{"compound": "Sr2TiSiO6", "space_group": "Fm-3m", "method": "DFT-r2SCAN", "ΔHf [eV per atom]": -3.3}
{"compound": "CsHf₂₅C₂₀Sb₁₀", "space_group": "C2/m", "method": "r2SCAN+rVV10", "G [GPa]": 34, "Young's modulus [GPa]": 87}
{"compound": "Ba4Mn3Ti(P2O7)4", "space_group": "P1", "method": "r2SCAN+U", "remark": "the magnetic order is undecided", "maximum magnetic moment on an individual atom [μB]": 4.21, "magnetization [T]": 0.14, "energetic preference for ferromagnetism over the lowest-lying alternative ordering [meV per magnetic atom]": -5}
{"compound": "AlTi₄Ge₂AsO₁₆", "space_group": "Pmma", "method": "r2SCAN+rVV10", "net magnetization [μ_B/atom]": 0.0}